Calculations on a (110)-oriented film of gallium(III) nitride (about 8 Å thick, with Sc for the outermost Ga) with DFT-r2SCAN yield an ionisation energy of 3.02 eV.

With DFT-r2SCAN, we obtain for Rh$_{Co}$ (6-fold site) in Sc$_{3}$Co$_{2}$In$_{4}$ in P-6, #174 (1 in 6) a lattice constant a of 7.723 Å, a length of lattice vector c of 3.366 Å, an average distance from the dopant site to its 6 nearest neighbors of 2.696 Å and a per-atom volume change ΔV/V$_{0}$ of 1.015 %.

With DFT-r2SCAN, we obtain for Ir$_{In}^{×}$ in IrInO$_{4}$ in I4$_{1}$md, #109 (24-atom cell) a N(E) within ~0.4 eV of E$_{F}$ of 0.509 states/eV per atom.

Calculations on the Sc$_{4}$Rh$_{2}$NiGa (10-10) surface in R-3m, #166 (5.2 Å film) with optB88-vdW yield an electron work function of 3.00 eV.